Calculations on F on O's site next to F on O's site in theta-Al2O3 (C2/m) (in its lowest form at each charge) with DFT-r2SCAN (remark: not checked against measurements) yield a transition level above valence band (0/-1) of 5.28 eV, a pressure coefficient of the transition level's height above the valence band (0/-1) of 19 meV/GPa and a pressure coefficient of the transition level's depth below the conduction band (0/-1) of 26 meV/GPa.
Calculations on C on La's site in hexagonal La2O3 (P-3m1) (net spin 1 μB at charge +2 and 0 μB at charge +1) with DFT-r2SCAN (remark: the same atoms are lower as another defect; the host itself traps this carrier about as well; this method missed its lab check) yield a transition level above valence band (+2/+1) of 0.02 eV and a transition level below conduction band (+2/+1) of 4.21 eV.
With r2SCAN+rVV10 with HSE06 band edges + a hydrogenic model with r2SCAN's band mass, we obtain for Cl on Te's site in zinc-blende CdTe (F-43m) (remark: spin-orbit coupling matters here, and is left out; this method missed its lab check) a transition level above valence band (+1/0) of 1.56 eV and a transition level below conduction band (+1/0) of 0.01 eV. Experimentally, CdTe (F-43m) has a defect level below the conduction band of 27 meV (for Cl, donor, halogen on Te site, electron trap depth, transient EBC) and a defect level below the conduction band of 14.48 meV (for Cl, donor, Te site, photoluminescence).
Calculations on a complex of Li substituting for Ga and Sn substituting for Ga in beta-Ga2O3 (C2/m, no. 12) (global-minimum configuration found for each charge state) with HSEsol (remark: its two charges lie on unlike sites or axes; not checked against measurements) yield a transition level above valence band (+1/0) of 0.98 eV, a pressure coefficient of the transition level's height above the valence band (+1/0) of -3 meV/GPa and a pressure coefficient of the transition level's depth below the conduction band (+1/0) of 48 meV/GPa.
Calculations on a complex of a C-on-Si antisite defect and Mg substituting for Si in 4H-SiC (P63mc, no. 186) (hk configuration on the Si sublattice, M = 2 μB (q = 0) and 1 μB (q = -1), metastable geometry in the -1 charge state) with DD-r2SCAN (remark: the spin is unsure) yield a transition level above valence band (0/-1) of 0.89 eV and a transition level below conduction band (0/-1) of 2.61 eV.
With DD-r2SCAN, we obtain for a complex of Al substituting for Hf and Al substituting for Hf in monoclinic HfO2 (P21/c, no. 14) (M_tot = 2 μ_B at q = +2, M_tot = 1 μ_B at q = +1) (remark: the same atoms are lower as another defect; the host itself traps this carrier about as well) a transition level above valence band (+2/+1) of 0.88 eV and a transition level below conduction band (+2/+1) of 5.70 eV.
With DD-r2SCAN, we obtain for Ag substituting for Si in zinc-blende Si0.5Ge0.5 (ordered compound, not a random alloy, M_tot(q = -1) = 2 μB, M_tot(q = -2) = 1 μB) (remark: the spin is unsure) a transition level above valence band (-1/-2) of 0.86 eV and a transition level below conduction band (-1/-2) of 0.24 eV.
With DFT-HSE06, we obtain for C substituting for O in baddeleyite (ZrO2) (O sublattice position coordinated by 3 Zr atoms, mean separation 2.09 Å, total spin magnetization 0 μB (charge state +6), 1 μB (charge state +5)) (remark: it has rearranged away from the named sites; one charge is never the lowest (negative U); an unsure charge correction) a transition level above valence band (+6/+5) of 3.07 eV and a transition level below conduction band (+6/+5) of 2.22 eV.
With DFT-HSE06, we obtain for a complex of As substituting for Ge and Si substituting for Ge in tetragonal GeO2 (global-minimum configuration found for each charge state) (remark: its two charges lie on unlike sites or axes; not checked against measurements) a transition level above valence band (+1/-1) of 3.56 eV, a pressure coefficient of the transition level's height above the valence band (+1/-1) of 35 meV/GPa and a pressure coefficient of the transition level's depth below the conduction band (+1/-1) of 18 meV/GPa.
Calculations on Sb on Se's site in MgZn3Se4 (P-43m) (an ordered alloy) with r2SCAN with HSE06 band edges (remark: a charge may not be stable; an unsure finite-size correction; the host's gap may be too narrow; this method missed its lab check) yield a transition level above valence band (+4/+3) of 0.06 eV and a transition level below conduction band (+4/+3) of 2.58 eV.
With rev-vdW-DF2, we obtain for H_ad–Cr_Mo complex, free-standing 2H-phase MoTe2 single layer (remark: the same atoms are lower as another defect; such values missed their lab check) a transition level above valence band (-1/-2) of 1.65 eV, a transition level below conduction band (-1/-2) of -0.54 eV and a transition level relative to the vacuum level (-1/-2) of -3.43 eV.
With DFT-r2SCAN, we obtain for interstitial N in wurtzite AlN (P63mc) (net spin 1 μB at charge +2 and 2 μB at charge +1) (remark: one charge would lose its carrier to a band; this method missed its lab check) a transition level above valence band (+2/+1) of -0.02 eV and a transition level below conduction band (+2/+1) of 4.93 eV.